Q: What does r²SCAN-D4//ωB97X-D3(BJ) give for the gas-phase ligand exchange ScCp2Cl + AlH3 → ScHCpCl + AlH2Cp (remark: not checked against measurements)?
A: The reaction enthalpy at 298 K is 132.3 kJ/mol.

Q: What does RPBE give for a lone Ru adatom on the Cu-alloyed Ta(110) surface, with Cu in 25% of top-layer sites (remark: not checked against measurements; the added element's arrangement is assumed)?
A: The barrier for exchange with a surface atom is 0.827 eV.

Task: estimate the rev-vdW-DF2 result for the reaction 1/2 [CoCl2]2(g) + 1/3 B2H6(g) → Co(s) + 2/3 BCl3(g) + H2(g) (remark: this method missed its lab check, putting depositions too far uphill).
Answer: electronic reaction energy -1.65 eV, reaction free energy with each gas at 1 bar (200 °C) -2.05 eV, reaction free energy with each gas at 1 bar (300 °C) -2.10 eV and reaction free energy with each gas at 1 bar (400 °C) -2.16 eV

Q: What does PBEsol ΔSCF on r²SCAN+rVV10 geometries give for a C atom (in CH3; bonded to 3 H, and to 3 Rh of the surface) of the adsorbed product of the step NMe2* → NMe* + CH3* (earlier: NMe2 is adsorbed alone) on bare Rh(111) surface (coverage 1.01 per nm²) (remark: its lab check passed, but had no case like this; the product may have lower forms)?
A: The core-level C 1s binding energy (from the Fermi level, calibrated to one measured line) is 284.16 eV.